Computed values

BaS2 [C2/c] by GGA-PBE → lowest optical phonon at the zone centre (negative if imaginary) 64.80 cm⁻¹
CsBaI3 [Pm-3m, cubic] by PET-OMat-S (machine-learned potential) → lowest optical phonon at the zone centre (negative if imaginary) -27.21 cm⁻¹
cubic perovskite CaSnO3 [Pm-3m, cubic] by GGA-PBE → lowest optical phonon at the zone centre (negative if imaginary) -138.4 cm⁻¹
TiNiSi2 [P4/mmm, tetragonal] by PET-OMat-S (machine-learned potential) → lowest optical phonon at the zone centre (negative if imaginary) 84.29 cm⁻¹
Zn4GeBr4 [P-43m] by GGA-PBEsol → lowest optical phonon at the zone centre (negative if imaginary) -132.3 cm⁻¹
CoAgCu2 [Cmmm, orthorhombic] by EAM (force field) → lowest optical phonon at the zone centre (negative if imaginary) 64.69 cm⁻¹
In6N5P [Cm, monoclinic] by GFN1-xTB (tight binding) → lowest optical phonon at the zone centre (negative if imaginary) 42.34 cm⁻¹
Sr2ZrTiO6 [P4/mmm, tetragonal] by MACE-MPA-0 (machine-learned potential) → lowest optical phonon at the zone centre (negative if imaginary) -262.7 cm⁻¹